Simulation summary

(110)-oriented BeHgS2 surface (I-42d), 7.7 Å film / r2SCAN / surface energy per unit area 0.4 J m⁻²
(11-20)-oriented LaPt4CuGa2 surface (R-3m), 4.2 Å film / r2SCAN+SOC (remark: doubtful: it includes the strain energy of another functional's geometry) / surface energy per unit area 1.4 J m⁻²
(110)-oriented Zr4Al surface (I4/m), 19.8 Å film / HSE06 (remark: doubtful: it includes the strain energy of another functional's geometry) / surface energy per unit area 2.1 J m⁻²
(100)-oriented BeCdSe2 surface (Pmn21), 11.7 Å film / r2SCAN / surface energy per unit area 0.3 J m⁻²
(11-20)-oriented Mn2FeCo surface (R3m), 7.3 Å film / PBEsol (remark: doubtful) / surface energy per unit area 3.2 J m⁻²
(11-20)-oriented GaAl3N2P2 surface (P3m1), 7.0 Å film / GAM (remark: doubtful: it includes the strain energy of another functional's geometry) / surface energy per unit area 0.4 J m⁻²
(11-20)-oriented SrAl surface (R-3m), 11.2 Å film / HSE06 (remark: doubtful: it includes the strain energy of another functional's geometry) / surface energy per unit area 0.7 J m⁻²
(100)-oriented LaNiRuGe2 surface (I-4m2), 12.2 Å film / r2SCAN / surface energy per unit area 1.5 J m⁻²
Nb8Fe (Fmmm), (001) surface, 13.6 Å film / r2SCAN+rVV10 / surface energy per unit area 2.7 J m⁻²
Ba2Fe2OSe2F2 (I4/mmm), (100) surface, 8.2 Å film / HSE06 (remark: doubtful: it includes the strain energy of another functional's geometry) / surface energy per unit area 0.9 J m⁻²
(010)-oriented Ni3Si4 surface (C2/m), 5.4 Å film / HSE06 (remark: doubtful: it includes the strain energy of another functional's geometry) / surface energy per unit area 1.8 J m⁻²
(0001)-oriented IrZn2Ge surface (P63/mmc), 4.1 Å film / HSE06 (remark: doubtful: it includes the strain energy of another functional's geometry) / surface energy per unit area 1.3 J m⁻²